Calculated properties

A neutral vacancy on the S sublattice (site 2 of 4) in BiS$_2$Sc (P1, triclinic) (cell size N$_{atoms}$ = 32) was studied in HSE06, where its calculated E$_{LUMO}$ − E$_{HOMO}$ equals 0.000 eV.

Substitutional Br on the O site (site 1 of 2) in hexagonal barium metatitanate (1/18 substitution) was studied in HSE06, where its calculated E$_{LUMO}$ − E$_{HOMO}$ equals 0.000 eV.

Co substituting for Cu in CaCuAs (P31m) (1 in 9) was studied in HSE06, where its calculated E$_{LUMO}$ − E$_{HOMO}$ equals 0.036 eV, its net spin magnetic moment per cell equals 2 μ_B and its highest spin magnetic moment among all atomic sites equals 1.929 μ_B.

Within HSE06, substitutional vanadium on the Sn site in Ga$_2$MgN$_4$Sn (I-42m, tetragonal) (1/4 substitution) is found to have a calculated E$_{LUMO}$ − E$_{HOMO}$ of 1.613 eV and a highest spin magnetic moment among all atomic sites of 0.982 μ_B.

Substitutional Bi on the Sn site (next to 3 S and 3 Se) in S$_2$Se$_4$Sn$_2$Zr (P3m1, trigonal) (1/8 substitution) was studied in HSE06+D3(BJ), where its calculated E$_{LUMO}$ − E$_{HOMO}$ equals 0.000 eV.

Substitutional In on the Ag site in 2H-silver aluminium oxide (with 25% indium) was studied in HSE12s, where its calculated E$_{LUMO}$ − E$_{HOMO}$ equals 0.077 eV.

Substitutional vanadium on the Ti site (site 2 of 5) in HfN$_4$O$_6$Ti$_5$ (Cm, monoclinic) (1/15 substitution) was studied in r²SCAN, where its calculated E$_{LUMO}$ − E$_{HOMO}$ equals 0.681 eV.

Within GGA-PBEsol, Pb$_3$S$_4$Se$_2$Sn$_3$ (P3m1, trigonal) is found to have a calculated E$_{LUMO}$ − E$_{HOMO}$ of 0.049 eV.